Simulation summary

Calculations on MoNbO$_{8}$Ti$_{2}$ [C222] with DFT (PBEsol) yield a net magnetic moment of 0.21 μB per atom.
Calculations on CoMn$_{3}$Si$_{4}$Y$_{2}$ [P$\bar{4}$m2] with TM yield a net magnetic moment of 0.66 μB per atom.
Calculations on Co$_{2}$PuSi$_{2}$ [Fmmm] with PBEsol+SOC yield a net magnetic moment of 0.00 μB per atom.
With HSE06 hybrid DFT, we obtain for Cd$_{7}$MnSeTe$_{7}$ [Pmm2] a net magnetic moment of 0.31 μB per atom.